Calculated properties

We ran DFT (PBE) on tantalum substituting for niobium in a sheet of ReNbS$_4$ (x_Ta = 16.7%) and found that its VBM depth below vacuum is 5.75 eV. We ran DFT (PBE) on Sc3InGa2N6 (Cm) and found that its calculated largest eigenvalue gap in the neighborhood of the Fermi level is 1.440 eV and its calculated electronic gap between occupied and empty levels is 1.440 eV. When InGaO$_3$ (R3c) is calculated with HSEsol, the calculated largest eigenvalue gap in the neighborhood of the Fermi level is 2.997 eV and the calculated electronic gap between occupied and empty levels is 2.997 eV. In experiments on InGaO3 (β-Ga2O3 type, C2/m), the band gap is 3.3 eV (approximate). We ran AM05 on AlB2-type NbB$_2$ and found that its near-Fermi-level density of states (DOS, window half-width ≈ 0.4 eV) is 0.317 states/eV per atom. When Al$_3$RhRu$_2$ (P$\bar{3}$m1) is calculated with SCAN (remark: doubtful: it includes the strain energy of another functional's geometry), the ΔE$_f$ is -1.03 eV/atom. We ran SevenNet-l3i5 (machine-learned potential) on MgCdZnO3 (Cmc21) and found that its Hill shear modulus is 32.25 GPa and its Hill-averaged Young's modulus is 87.90 GPa. When Al$_4$CoLa (Pmma) is calculated with DFT (PBE) (remark: doubtful: it includes the strain energy of another functional's geometry), the ΔE$_f$ is -0.52 eV/atom. We ran DFT (PBE) on In$_2$TeSe(110) surface (P4/mmm) (film thickness 15.3 Å) and found that its electron work function is 4.31 eV. We ran revPBE on SnGeSi$_8$C$_{10}$ (Pm) and found that its hole effective mass m$_h$* harmonically averaged over directions is 0.629 m_e. When a neutral Mo vacancy (12-fold site) in Mo3Al8 (C2/m) (33-atom cell, Al-rich) is calculated with r2SCAN+D3(BJ)-ATM, the energy of formation is 1.07 eV. We ran PET-OMat-S (machine-learned potential) on the (001) surface of Li2AgSn2 (I41/amd) (5.0 Å film) and found that its γ$_{surf}$ is 0.76 J m-2. When C54 TiGe2 (Fddd) is calculated with vdW-DF2, the calculated band gap is 0.00 eV. Measurements on TiGe2 (Fddd) find a band gap of 0 eV (metallic, no gap). When Si substituting for B in KBe2BO3F2 (R32) (1 in 4) is calculated with DFT (PBEsol), the length of lattice vector a is 4.477 angstrom, the unit-cell parameter c is 19.02 angstrom, the avg. dopant–NN distance (3 neighbors) is 1.638 angstrom and the relative change in volume per atom is 3.235 %. When Ga$_4$InP$_5$ (R3m) is calculated with MACE-MPA-0 (machine-learned potential), the minimum optical phonon frequency ω$_{min}$ at the Γ point (imaginary modes negative) is 48.65 cm⁻¹. When ZnCuS$_4$(001) surface (P2$_1$/c) (film thickness 5.9 Å) is calculated with DFT (PBE), the calculated band gap is 0.00 eV. We ran HSE06@PBE on SnNa$_4$S$_4$(001) surface (P$\bar{4}$2$_1$c) (film thickness 10.5 Å) and found that its VBM depth below vacuum is 6.64 eV.